| formula | symmetry | case | functional | remark | gallium-69 contact hyperfine constant [MHz] | axial hyperfine coupling constant b of ⁶⁹Ga (with A∥ = a + 2b) [MHz] |
|---|---|---|---|---|---|---|
| alpha-GaN | - | gallium-site lithium paired with nitrogen-site sulfur (Li_Ga–S_N), charge 0, spin 1/2, about Cs symmetry, nucleus: Ga with 4 N at 1.94 to 1.95 Å, 3.52 Å from the atom with the most spin | HSE06 | the isotropic part lacks core polarization | -9.52 | 0.46 |
| β-Ga2O3 | C2/m | F on O's site next to Li on Ga's site, charge 0, spin 1/2, on the Ga site with 4 O at a mean 1.84 Å and the O site with 3 Ga at a mean 1.91 Å, about C1 symmetry, nucleus: Ga with 4 O at 1.83 to 1.86 Å, 3.33 Å from the atom with the most spin | HSE06 | the isotropic part lacks core polarization | -14.3 | 0.49 |